Simulation summary

ordered CsNiCl1.5I1.5 in Cm (ferromagnetic (001) sheets with alternating magnetization) was studied in r²SCAN, where its net magnetization equals 0.00 μB per atom.

WVS2Se2 in P3m1 was studied in r²SCAN, where its net magnetization equals 0.15 μB per atom.

La2TiFeO6 in Amm2 was studied in r²SCAN, where its net magnetization equals 0.40 μB per atom.

LiBaTiH6 in F-43m was studied in LDA, where its net magnetization equals 0.11 μB per atom.

Within r²SCAN, CdCl2-type NiCl2 in R-3m (-2% biaxial strain in the (0001) plane) is found to have a net magnetization of 0.67 μB per atom.

the copper bismuth chromium oxide Cu2Bi2Cr2O9 in P21/c was studied in r²SCAN, where its net magnetization equals 0.00 μB per atom.

Within PBE0, Mn2P2S3Se3 in Cm (-1% biaxial strain in the (001) plane) is found to have a net magnetization of 0.00 μB per atom.

the iron sulfide Fe3S4 in Fd-3m was studied in PBEsol, where its net magnetization equals 0.26 μB per atom.

Within PBE, a sheet of CoPd5Br2 is found to have a net magnetization of 0.53 μB per atom.

Within PBEsol, RuCo3 in P-6m2 (at 20 GPa) is found to have a net magnetization of 0.00 μB per atom.

CuMnO2 in P-1 (+4.5% biaxial strain in the (001) plane) was studied in PBEsol, where its net magnetization equals 0.00 μB per atom.

CsCl-type MnRh was studied in r²SCAN, where its net magnetization equals 2.09 μB per atom.